Computed values

When Zn on Si's site next to Zn on Si's site in diamond cubic Si in Fd-3m (charge -1, spin 1/2, about C2h symmetry, nucleus: Si with 4 Si at 2.34 to 2.36 Å, 3.8 Å from the atom with the most spin, mean of 4 alike) is calculated with HSE (remark: probably depends on the cell's size; the isotropic part lacks core polarization), the isotropic hyperfine interaction with the ²⁹Si nucleus is -3.52 MHz and the A_dip(²⁹Si) (A∥ = A_iso + 2A_dip) is -1.84 MHz.
When the complex formed by a F-for-C substitution and a vacancy on the C sublattice in 4H-CSi (4H polytype, charge 0, spin 1/2, on the quasi-cubic site of C and the quasi-cubic site of C, about C1 symmetry, nucleus: Si with 3 C at 1.83 to 1.86 Å, with the most spin) is calculated with r2SCAN on HSE06 geometries (remark: the isotropic part lacks core polarization), the isotropic hyperfine interaction with the ²⁹Si nucleus is -367 MHz and the A_dip(²⁹Si) (A∥ = A_iso + 2A_dip) is -61.8 MHz.